With r2SCAN+rVV10, we obtain for the (001) surface of triclinic niobium trisulfide a VBM depth below vacuum of 5.1 eV.
With r2SCAN+rVV10, we obtain for the (130) surface of BaLaAuS3 in Cmcm a VBM depth below vacuum of 4.4 eV.
With DFT (r2SCAN), we obtain for the (001) surface of Cs<sub>2</sub>V<sub>4</sub>O<sub>9</sub> in I-42d a VBM depth below vacuum of 2.3 eV.
Calculations on the (102) surface of CaCdZn2Te4 in I-42m with r2SCAN+rVV10 yield a VBM depth below vacuum of 5.5 eV.
Calculations on the (010) surface of GdBi<sub>3</sub>Fe<sub>4</sub>O<sub>12</sub> in Pm with r2SCAN+U yield a VBM depth below vacuum of 5.2 eV.
With r2SCAN+rVV10, we obtain for the (100) surface of orthorhombic magnesium germanium nitride a VBM depth below vacuum of 5.0 eV.
Calculations on the (010) surface of CdAlSbS in Pca2<sub>1</sub> with r2SCAN+rVV10 yield a VBM depth below vacuum of 5.1 eV.
With DFT (r2SCAN), we obtain for the (100) surface of Li<sub>5</sub>TiAs<sub>3</sub> in C2/c a VBM depth below vacuum of 4.2 eV.
Calculations on the (1-10) surface of tetraphosphorus decasulfide (P<sub>4</sub>S<sub>10</sub>) in P-1 with r2SCAN+D4 yield a VBM depth below vacuum of 6.7 eV.
With DFT (r2SCAN), we obtain for the (20-1) surface of monoclinic Y2O3 in C2/m a VBM depth below vacuum of 6.4 eV.
Calculations on the (011) surface of Ba<sub>10</sub>Cu<sub>5</sub>O<sub>17</sub> in P-1 with DFT (r2SCAN) yield a VBM depth below vacuum of 2.4 eV.
With DFT (r2SCAN), we obtain for the (001) surface of Sr3Mn2O7 in I4/mmm a VBM depth below vacuum of 3.6 eV.
Calculations on the (0001) surface of rhombohedral cadmium metastannate with DFT (r2SCAN) yield a VBM depth below vacuum of 6.4 eV.
With r2SCAN+rVV10, we obtain for the (011) surface of Rb<sub>5</sub>TlSe<sub>4</sub> in Pmmn a VBM depth below vacuum of 3.8 eV.
Calculations on the (110) surface of suolunite (Ca<sub>2</sub>Si<sub>2</sub>O<sub>5</sub>(OH)<sub>2</sub>·H<sub>2</sub>O) in Fdd2 with r2SCAN+rVV10 yield a VBM depth below vacuum of 5.4 eV.
With DFT (r2SCAN), we obtain for the (10-10) surface of Ho<sub>3</sub>CuGeS<sub>7</sub> in P6<sub>3</sub> (remark: 4f levels left out) a VBM depth below vacuum of 5.8 eV.
With r2SCAN+rVV10, we obtain for the (0001) surface of CdI2-type germanium(IV) sulfide a VBM depth below vacuum of 6.7 eV.
With r2SCAN+rVV10, we obtain for the (100) surface of GeSeS in P2<sub>1</sub>/c a VBM depth below vacuum of 6.3 eV.
With DFT (r2SCAN), we obtain for the (10-14) surface of NaScTe<sub>2</sub> in R-3m a VBM depth below vacuum of 5.0 eV.
With DFT (r2SCAN), we obtain for the (110) surface of Ti2Sn3O10 in P-421m a VBM depth below vacuum of 7.7 eV.
Calculations on the (001) surface of Rb2In2As2O in C2/m with r2SCAN+rVV10 yield a VBM depth below vacuum of 3.6 eV.
Calculations on the (010) surface of YAlS3 in Ama2 with r2SCAN+rVV10 yield a VBM depth below vacuum of 7.2 eV.
Calculations on the (100) surface of Li2CaI4 in C2/m with r2SCAN+rVV10 yield a VBM depth below vacuum of 7.1 eV.
With DFT (r2SCAN), we obtain for the (101) surface of Cu4ZrSe4 in I-42m a VBM depth below vacuum of 4.9 eV.